Formula & Case & Method & Remark & Result \\
\hline
reaction Ir(C2H4)2(acac)* → Ir(C2H4)(acac)* + C2H4* on Ir(211) precovered with 5.5 H per nm² & 1.82 nm² cell, acac: acetylacetonate & harmonic transition-state theory on optB88-vdW//rev-vdW-DF2 & the same calculation in rev-vdW-DF2 missed its lab check on clean surfaces' barriers; DFT didn't follow the whole path; may be too fast, as any rise to the separated fragments isn't counted & log10 of the forward rate constant in s⁻¹ (200 °C) 11.2; log10 of the forward rate constant in s⁻¹ (300 °C) 11.4; log10 of the forward rate constant in s⁻¹ (400 °C) 11.6; log10 of the reaction probability per collision from the gas (300 °C, if the layer doesn't block it) 0.0 \\
the reaction SiH2I2* → SiHI2* + H* on Ru/Si-terminated CsCl-type RuSi(110) precovered with 3.1 PF3 per nm² & 0.97 nm² cell & harmonic transition-state theory on rev-vdW-DF2 & this method missed its lab check on clean surfaces' barriers; it may split as it lands & log10 of the forward rate constant in s⁻¹ (200 °C) 12.6; log10 of the forward rate constant in s⁻¹ (300 °C) 12.7; log10 of the forward rate constant in s⁻¹ (400 °C) 12.8 \\
H-transfer step from adsorbed H2O to the Rh(100) surface, H2O* → OH* + H* & - & harmonic transition-state theory on RPBE//rev-vdW-DF2 & - & log10 of the forward rate constant in s⁻¹ (200 °C) 4.6; log10 of the forward rate constant in s⁻¹ (300 °C) 5.8; log10 of the forward rate constant in s⁻¹ (400 °C) 6.7; log10 of the backward rate constant in s⁻¹ (300 °C, per site at unit coverages) 5.1; log10 of the reaction probability per collision from the gas (300 °C) -8.2 \\
the reaction Ti(CH3)Cl3* + H* → TiCl3* + CH4* on Si-terminated C54-TiSi2(111) precovered with 17.6 H per nm² & 1.36 nm² cell & harmonic transition-state theory on optB88-vdW//rev-vdW-DF2 & the same calculation in rev-vdW-DF2 missed its lab check on clean surfaces' barriers; the surface itself rearranges; the layer rearranges into a higher form than its reference, and a lower one may exist; it may split as it lands; the layer has a lower arrangement that the search missed; the barrier may be far too high, as the path may not begin at the reactant's lowest pose; the search may have missed a lower arrangement of the layer; may include a further rebuilding of the surface; may be too fast, as any rise to the separated fragments isn't counted & log10 of the forward rate constant in s⁻¹ (200 °C, per site at unit coverages) -0.9; log10 of the forward rate constant in s⁻¹ (300 °C, per site at unit coverages) 1.7; log10 of the forward rate constant in s⁻¹ (400 °C, per site at unit coverages) 3.6 \\